We ran r2SCAN+rVV10 on ZnMg2Te3 (Imm2, #44) and found that its formation enthalpy is -0.85 eV per atom.
When Zr3Sr2N5 (R-3m, #166) is calculated with r²SCAN, the theoretical E_gap is 0.00 eV.
We ran r²SCAN on ZrScC (Pmmn, #59) and found that its E_hull (compound itself excluded from the hull) is 34 meV/atom and its electronic DOS g(EF) is 0.65 per eV per atom.
When Zn5Tl2Te6 (P-4m2, #115) is calculated with r2SCAN+rVV10, the magnetic moment per atom is 0.00 μB/atom.